DFT results

r2SCAN on r2SCAN+rVV10 geometries run on a free-standing (101) film of 8 cation layers cut from polar orthorhombic (Pca21) ZrO2, polar axis c, with 1 H2O taken up on each face per 37 Å² cell (remark: not checked against measurements; it may have no barrier to the lower form; sensitive to the arrangement of H; only metastable) finished: electron potential energy in vacuum outside the positive polar surface minus that outside the negative one = -1.61 eV